First-principles data

Task: estimate the PBEsol (partly with r²SCAN force constants) + T-matrix and Boltzmann transport result for Y on C's site in 4H-SiC (P63mc) (4H polytype, quasi-cubic (k) C site, charge +2, 1 unpaired electron, Y relaxed off the site, no free-carrier scattering, 1e20 defects/cm³, averaged over directions) (remark: the same calculation in r2SCAN missed its lab check on dopants that give free carriers; leaves out scattering by the defect's spin or reorientation; from a small supercell, whose images affect the defect strongly).
Answer: lattice thermal conductivity at 300 K (with only the defect's mass change) 171 W/(m K)